* NaNiPS₄ (I4/mcm): DFT-r2SCAN quadrupole coupling size (Ni) 74.6 MHz, highest NQR line (Ni) 37.3 MHz, field gradient Vzz (P) -0.96 ×10²¹ V/m², field gradient's asymmetry (P) 0.00, field gradient Vzz (S) 15.6 ×10²¹ V/m², field gradient's asymmetry (S) 0.70
* NaLa2WO6 (P21/c): r2SCAN+U quadrupole coupling size (La) 65.2 MHz, highest NQR line (La) 13.7 MHz, field gradient Vzz (W) -27.9 ×10²¹ V/m², field gradient's asymmetry (W) 0.28
* CaTi₂O₄ (I4₁/a): r2SCAN+U quadrupole coupling size (Ti) 18.2 MHz, highest NQR line (Ti) 3.82 MHz, field gradient Vzz (O) -2.01 ×10²¹ V/m², field gradient's asymmetry (O) 0.81, quadrupole coupling size (O) 1.24 MHz, highest NQR line (O) 0.340 MHz
* RbKCu2F8 (I-4): DFT-r2SCAN quadrupole coupling size (K) 0.615 MHz, highest NQR line (K) 0.307 MHz